Calculated properties

r2SCAN run on YNiGe3 (Cmmm) finished: mean atomic volume = 17.9 A^3/atom